{"compound": "ordered Ge₀.₅Sn₂.₅C", "space_group": "R3m, #160", "method": "PBEsol", "calculated E_gap [eV]": 0.00}
{"compound": "TlInS₂-II", "system": "+2.25% [0001]/[112̄0] shear strain", "method": "LDA", "lowest zone-center optical phonon frequency (negative if imaginary) [cm-1]": 44.56}